Computed values

Within DFT-PBEsol, InSb2Te (space group P-1) (ε_biax = -1% in the (010) plane) is found to have a lowest optical phonon frequency at Γ (imaginary shown as negative) of 35.73 cm⁻¹.
Within DFT-r2SCAN, Mg2In3 (space group R-3m) is found to have a lowest optical phonon frequency at Γ (imaginary shown as negative) of 41.96 cm⁻¹.